Simulation summary

Q: What does PBEsol on r2SCAN+rVV10 geometries give for an unsupported (001) nanosheet comprising 6 cationic layers of orthorhombic Pca21-Hf0.5Zr0.5O2 (polar axis c, Hf and Zr in alternate planes, 1×2 cell, with 2 × (OH⁻ added on the positive face and H⁺ added on the negative face), doped with 2 Gd for Hf and 1 O vacancy per 53 Å² cell, dopants in the outermost cation layer at the polarization's negative face) (remark: not checked against measurements; sensitive to the arrangement of H)?
A: The E_vac offset change vs. undoped film (P+ face minus P− face) is -0.43 eV.

Task: estimate the HSE06 on r2SCAN+rVV10 geometries result for zinc blende AlN with In on 25% of the cation sites (stress-free, one quasi-random Al36In12N48 cell) (remark: not checked against measurements).
Answer: ΔE vs. wurtzite (B4) 38.5 meV per formula unit

Task: estimate the r2SCAN+rVV10 result for a free-standing ZrO2 slab (parent phase: monoclinic P21/c, orientation: (-111), cation layers: 5) (with 4 × (O replaced by NH) on each face per 44 Å² cell) (remark: not checked against measurements).
Answer: cation interlayer distance d_1,2, counted from the surface and averaged over the two sides of the slab 3.143 Å and cation interlayer distance d_2,3, counted from the surface and averaged over the two sides of the slab 3.178 Å

Q: What does r2SCAN give for a Zn atom (bonded to 4 O; to 5 O without the defect; 2.01 Å from the defect) at an O vacancy (charge +2; the missing O was bonded to 1 Ga and 3 Zn; nearest metals Zn at 2.0 Å, Zn at 2.5 Å, Zn at 2.7 Å, Ga at 2.8 Å and Ga at 3.1 Å) in a-InGaZnO (In:Ga:Zn = 1:3:6) (remark: not checked against measurements; a learned potential made the glass; includes a lasting rearrangement of the glass; without the cell's charged background, about 0.2 eV higher per unit of positive charge; with the core hole its sign may differ)?
A: The Zn 1s XPS binding energy shift (initial-state approximation) referenced to the mean of all Zn sites in the defect-free film is 0.49 eV and the Zn 1s BE shift (initial state only, same atom, defective minus pristine) is -0.03 eV.

Q: What does r2SCAN give for RuAl (Pm-3m, #221) (in compression along [100], other stresses relaxed) (remark: the structure may change to another form before the highest stress; past the first instability in r2SCAN)?
A: The transverse strain along [010] at 19.5% compressive strain is 9.2 %, the transverse strain along [010] at 20% compressive strain is 9.8 %, the transverse strain along [010] at 22% compressive strain is 11.9 %, the transverse strain along [010] at 24% compressive strain is 13.9 %, the transverse strain along [010] at 26% compressive strain is 15.7 % and the transverse strain along [010] at 28% compressive strain is 17.2 %.

Q: What does HSE06-D3(BJ)//r2SCAN+rVV10 give for triethylaluminium adsorbed on a full inhibitor layer of (dimethylamino)trimethylsilane (bound by SiMe3(NMe2) + H* → SiC3H9* + C2H7N; 2.8 per nm²), less one molecule per cell, on amorphous SiO2 with 4.1 OH/nm² (1.45 nm² cell) (remark: not checked against measurements; one patch of a glass that a learned potential made; the slab has a lower form)?
A: The energy change on adsorption of the intact molecule (negative if bound) is -1.07 eV.

Q: What does r2SCAN molecular dynamics give for one impact of a neutral 5 eV O atom on clean (0001) surface of ruthenium (incident along the normal, aimed at a point 0.1 Å from the highest Ru atom, on a line that passes 0.10 Å from Ru at the top and 1.48 Å from Ru 2.0 Å below the top, slab at 0 K, at the moment of the greatest force on the projectile) (remark: the total energy wasn't well conserved; one trajectory, not a mean)?
A: The projectile kinetic energy Ek is 0.42 eV.

Q: What does LAK on r2SCAN geometries give for an O atom (bonded to 3 Ga; 3.76 Å from the defect) at interstitial H (charge +1; as a hydroxyl; nearest metals Ga at 2.5 Å, In at 2.6 Å, In at 2.7 Å, In at 2.9 Å and Ga at 2.9 Å) in amorphous form of InGaZnO4 (remark: such values missed their lab check; a learned potential made the glass; includes a lasting rearrangement of the glass)?
A: The nuclear quadrupole coupling constant C_Q of ¹⁷O is 4.52 MHz.

Task: estimate the rev-vdW-DF2 result for the reaction MoO2I* → MoOI* + O* on Mo(110) (remark: this method missed its lab check; a bond is so stretched that an adsorbate may be little more than its pieces; the saddle has no imaginary mode on a rigid slab; an earlier saddle may be higher).
Answer: transition-state energy relative to the adsorbed reactant 0.28 eV

Task: estimate the LAK + Boltzmann transport with a constant mean free path result for YPdTl (P-62m, #189) (r2SCAN structure) (remark: not checked against measurements).
Answer: transverse orbital magnetoresistance Δρ/ρ at Bλ = 100 T nm (averaged over three axes) 3.3 %, transverse orbital magnetoresistance Δρ/ρ at Bλ = 1000 T nm (averaged over three axes) 62 %, three-axis-averaged longitudinal orbital magnetoresistance at Bλ = 100 T·nm 1.2 % and three-axis-averaged longitudinal orbital magnetoresistance at Bλ = 1000 T·nm 18 %

Task: estimate the HSE06 result for HfO2 (polar orthorhombic, No. 29) doped with Ba and Nb on 3.12% and 6.25% of the cation sites respectively (stress-free, one quasi-random Hf29Nb2BaO64 cell) (remark: not checked against measurements).
Answer: average ion-clamped dielectric constant ε∞ 4.50

Task: estimate the r2SCAN result for the carbon-tantalum pair (CO–TaHf) in polar orthorhombic HfO2 (Pca21, #29) (charge -1, at a 4-fold site of O, C1 symmetry, local vibrational mode: the only one, mainly a stretch of Ta-C).
Answer: mode kinetic energy fraction on the defect C 0.87